Computed values

Crystal & Case & Functional & Remark & Increase in s-electron count within the atomic sphere relative to the same atom without the defect \\
\hline
amorphous InGaZnO4 (cooled at 3 K/ps) & In atom (with a share of the trapped electrons; neighbours O at 2.17, 2.18, 2.32, 2.37 and 2.44 Å; nearest metal Zn at 2.65 Å; 1.87 Å from the defect) at an O vacancy (charge 0; the missing O was bonded to 2 In, 1 Ga and 1 Zn; nearest metals Zn at 1.5 Å, In at 1.9 Å, Ga at 2.1 Å, In at 3.0 Å and Ga at 3.6 Å) & r2SCAN meta-GGA & a learned potential made the glass; includes a lasting rearrangement of the glass & 0.14 \\